First-principles data

Task: estimate the HSE06 hybrid DFT result for monoclinic Ir<sub>2</sub>Pd<sub>3</sub> (C2/m).
Answer: calculated band gap E<sub>g</sub> 0.00 eV

Task: estimate the r2SCAN+D3(BJ)-ATM result for tetragonal Br<sub>4</sub>Cs<sub>2</sub>F<sub>2</sub>Se (I4/mmm).
Answer: average electronic part of the relative permittivity 3.414, direction-averaged n(0) 1.848 and optical anisotropy Δn (n<sub>e</sub> − n<sub>o</sub>) -0.356

Task: estimate the optB86b-vdW result for trigonal Al<sub>3</sub>IrTi (P3m1).
Answer: volume per atom 16.9 Å^3/atom

Task: estimate the r2SCAN meta-GGA result for orthorhombic NbPt<sub>2</sub> (Immm) (-1.6% biaxial strain in the (001) plane).
Answer: mean density of states in a window of roughly ±0.2 eV centred on E<sub>F</sub> 0.482 states/eV per atom, avg. Fermi velocity v<sub>F</sub> 6.801 10⁵ m/s, ΔE vs. the undeformed cell 12.60 meV atom⁻¹ and mean in-plane stress σ<sub>∥</sub> (positive = tensile) -8.208 GPa

Q: What does PET-OMAD-S (machine-learned potential) give for monoclinic Ag<sub>2</sub>CdGeSe<sub>2</sub>Te<sub>2</sub> (C2) (-1.5% biaxial strain in the (100) plane)?
A: The ΔE vs. the undeformed cell is 1.725 meV atom⁻¹ and the mean in-plane stress σ<sub>∥</sub> (positive = tensile) is -0.648 GPa.

Task: estimate the HSE06 hybrid DFT result for orthorhombic K<sub>2</sub>Na<sub>2</sub>Te<sub>4</sub>Ti (C222).
Answer: calculated minimum direct band gap 2.195 eV

Task: estimate the r2SCAN meta-GGA result for chalcopyrite ZnGeSb2 (I-42d) (+3% biaxial strain in the (001) plane).
Answer: ΔE vs. the undeformed cell 12.39 meV atom⁻¹ and mean in-plane stress σ<sub>∥</sub> (positive = tensile) 2.233 GPa

Task: estimate the rSCAN result for rhombohedral LaNi<sub>2</sub>Si (R-3m) (remark: doubtful: the average over energy may be far from the value at the Fermi level itself, and can even change the other way).
Answer: mean density of states in a window of roughly ±0.2 eV centred on E<sub>F</sub> 0.624 states/eV per atom

Q: What does HSE12s give for rhombohedral AgBaGaPd (R3m)?
A: The bulk modulus K is 48 GPa.

Task: estimate the r2SCAN+SOC result for orthorhombic AlMoW (Fmm2).
Answer: volume per atom 15.5 Å^3/atom

Q: What does HSE06 hybrid DFT give for CsRbPdH4 (P-4n2) (remark: doubtful: it includes the strain energy of another functional's geometry)?
A: The Cs<sub>2</sub>PdH<sub>4</sub>–Rb<sub>2</sub>PdH<sub>4</sub> mixing energy (P42/mnm endmembers as reference) is 5.902 meV atom⁻¹.

Task: estimate the r2SCAN meta-GGA result for orthorhombic Al<sub>3</sub>Nb<sub>2</sub>Pd<sub>6</sub>Ta (Cmmm).
Answer: mean bond length at the Ta site for 12-fold coordination 2.879 Å

Task: estimate the r2SCAN meta-GGA result for tetragonal AsLi<sub>2</sub>O<sub>4</sub>Tl (I-42m).
Answer: volume per atom 13.3 Å^3/atom

Q: What does PET-MAD-S 1.6 (machine-learned potential) give for tetragonal AsLiN<sub>2</sub> (I-42d)?
A: The C<sub>44</sub> is 112.1 GPa, the Hill-averaged Poisson ratio is 0.249, the longitudinal sound speed in the polycrystalline material is 6.830 km/s, the aggregate shear-wave velocity V<sub>S</sub> is 3.949 km/s and the θ<sub>D</sub> from the mean sound velocity is 589.5 K.

Task: estimate the BEEF-vdW result for γ-AlTi (P4/mmm) (-3% uniaxial strain along [001]).
Answer: mean density of states in a window of roughly ±0.2 eV centred on E<sub>F</sub> 0.922 states/eV per atom, avg. Fermi velocity v<sub>F</sub> 3.601 10⁵ m/s, ΔE vs. the undeformed cell 4.787 meV atom⁻¹ and uniaxial stress σ (positive in tension) -2.872 GPa

Task: estimate the HSE12s result for AlB2-type B<sub>2</sub>Zr.
Answer: calculated band gap E<sub>g</sub> 0.00 eV